With r²SCAN, we obtain for PbSi6CGe6 [Cm] a volume of 20.4 Å³ per atom.
With BEEF-vdW, we obtain for Co4TiZrSc2 [P4/mmm] (biaxial ε∥ = +1.2%, (100) plane) a density of states within about 0.2 eV of the Fermi energy of 0.498 states/eV per atom, a spin polarization near the Fermi level of 54.07 % and a maximum local spin moment of 0.913 Bohr magnetons.
Calculations on CN6O [Pnma] ((001)-plane biaxial strain: +2.25%, cell clamped out of plane) with rev-vdW-DF2 (remark: doubtful: two programs disagree under rev-vdW-DF2) yield an electron band mass of 3.49 m₀.
With r²SCAN, we obtain for pyrochlore Bi2Sn2O7 [Fd-3m] (+2% biaxial strain in the (110) plane) an E_strained − E_unstrained of 9.241 meV/atom and an average in-plane stress (tensile positive) of 5.587 GPa.